Q: What does r2SCAN+D3(BJ) give for Mg2In2S2Se3 (space group P-3m1)?
A: The harmonic mean of the directional hole effective masses is 0.609 m_e.

Task: estimate the PBEsol+D3 result for monoclinic BeZnTeSe (space group #9).
Answer: harmonic mean of the directional hole effective masses 0.271 m_e

Q: What does r²SCAN give for orthorhombic Cs2KRbSeS (space group #24) (remark: doubtful)?
A: The harmonic mean of the directional hole effective masses is 2.367 m_e.

Task: estimate the HSE06 result for orthorhombic SrCaMgAs2 (space group #36).
Answer: harmonic mean of the directional hole effective masses 0.342 m_e and largest normal-mode wavenumber at the simulation cell's Brillouin-zone center 298.4 cm⁻¹

Q: What does r²SCAN give for rhombohedral Pb3MgGeTe5 (space group #160)?
A: The harmonic mean of the directional hole effective masses is 0.140 m_e.

Q: What does r²SCAN give for SrCaBeP2 (space group Cmc21)?
A: The harmonic mean of the directional hole effective masses is 0.426 m_e.

Q: What does PBEsol give for tetragonal BaPbF2Br2 (space group #99) (remark: doubtful)?
A: The harmonic mean of the directional hole effective masses is 1.686 m_e.

Task: estimate the HSE06 result for monoclinic Rb5AgC2O6F2 (space group #6) (remark: doubtful).
Answer: harmonic mean of the directional hole effective masses 8.100 m_e

Task: estimate the PBEsol result for orthorhombic In2Al2GaP4As (space group #44).
Answer: harmonic mean of the directional hole effective masses 0.330 m_e, isotropic shear modulus μ (Hill approximation) 39.39 GPa, polycrystalline Young's modulus (Hill) 100.6 GPa, largest normal-mode wavenumber at the simulation cell's Brillouin-zone center 432.1 cm⁻¹, ΔH_mix relative to In2Al3P4As (Imm2) and In2Ga3P4As (Imm2) -3.138 meV atom⁻¹ and Poisson's ratio (Voigt–Reuss–Hill average) 0.277

Q: What does LDA give for KAuSeS (space group Pmc21)?
A: The harmonic mean of the directional hole effective masses is 1.813 m_e.

Task: estimate the PBEsol result for monoclinic CsRbPb2STe2 (space group #8).
Answer: harmonic mean of the directional hole effective masses 1.013 m_e, isotropic shear modulus μ (Hill approximation) 3.60 GPa, polycrystalline Young's modulus (Hill) 9.93 GPa, largest normal-mode wavenumber at the simulation cell's Brillouin-zone center 234.8 cm⁻¹, ΔH_mix relative to Cs2Pb2STe2 (C2/m) and Rb2Pb2STe2 (C2/m) 2.054 meV atom⁻¹ and Poisson's ratio (Voigt–Reuss–Hill average) 0.378

Task: estimate the r²SCAN result for Cs2NaAlBr6 (space group Fm-3m) (remark: doubtful).
Answer: harmonic mean of the directional hole effective masses 1.288 m_e